Calculated properties

Crystal, Symmetry, System, Functional, Remark, Result
triclinic Cs₂Se₂O₅, No. 1, "neutral Cs vacancy (7-fold site), 27-atom cell", EV93, -, total magnetization of the cell 1.004 μ_B; largest single-site spin moment (m_max) 0.128 μ_B
hexagonal Ba₂LaAg₆, No. 191, -, HSE12s, -, N(E) within ~0.2 eV of E_F 0.529 states/eV per atom
Hf2NiGe2, C2/m, "(010) surface, 7.8 Å film", r2SCAN meta-GGA, -, average nearest-neighbor distance 2.494 Å; slab thickness between the outermost nuclei 6.404 Å; shortest interatomic distance 2.268 Å
In3Al2As5, C2/m, "neutral In vacancy (site 2 of 2), 30-atom cell", BEEF-vdW, -, N(E) within ~0.4 eV of E_F 0.510 states/eV per atom
Ba4SrTe5, R-3m, "neutral F interstitial, 30-atom cell, from the pure elements", PBEsol+D3(BJ), doubtful: it includes the strain energy of another functional's geometry, formation energy E_f -3.02 eV
monoclinic Sn₃TeSe₃ (001), No. 11, 11.6 Å film, SOGGA, doubtful: it includes the strain energy of another functional's geometry, surface energy 0.25 J/m^2
rhombohedral ordered Cd₀.₆Zn₀.₄S₀.₄Te₀.₆ (112̄0), No. 160, 6.4 Å film, HSE06 hybrid DFT, -, computed E_g (direct) 2.471 eV
trigonal ordered In₀.₂₅Ga₀.₅Al₀.₂₅P (112̄0), No. 156, 5.9 Å film, HSE06 hybrid DFT, -, electron affinity (EA) 4.26 eV
tetragonal MgCoB, No. 129, "neutral Co on the B site, 24-atom cell", r2SCAN+rVV10, -, N(E) within ~0.4 eV of E_F 0.421 states/eV per atom; spin polarization ratio near the Fermi energy -34.98 %; total magnetization of the cell 3.24 μ_B; largest single-site spin moment (m_max) 1.829 μ_B
tetragonal V₈Sn, No. 139, -, PET-OMat-S (machine-learned potential), -, bulk elastic modulus 157 GPa
tetragonal Rb₂NiCl₅ (100), No. 107, 7.0 Å film, DFT-LDA, -, IP 6.29 eV
lautite (CuAsS), -, -, r2SCAN-L, -, N(E) within ~0.4 eV of E_F 0.083 states/eV per atom
triclinic Ba₂AuN₂, No. 2, "neutral Ba vacancy, 30-atom cell, from the pure elements", PET-OMat-S (machine-learned potential), -, formation energy E_f 2.36 eV
tetragonal Cd₃SeTe₂, No. 115, "Te-site P (site 2 of 3), 1 in 8", r2SCAN meta-GGA, -, unit cell dimension a 4.480 Å; c 19.19 Å; ⟨d⟩ from the doped site to its 4 NNs 2.519 Å; ΔV/V (per-atom volumes) -2.811 %
tetragonal MgLaRhGe₂ (100), No. 119, 6.2 Å film, EV93, -, work function Φ 3.23 eV
monoclinic In₂V₂O₇, No. 12, "In-site Pb, 25% Pb", HSE06 hybrid DFT, -, computed energy separation between the highest filled and lowest empty states 1.887 eV; total magnetization of the cell 3 μ_B; largest single-site spin moment (m_max) 0.816 μ_B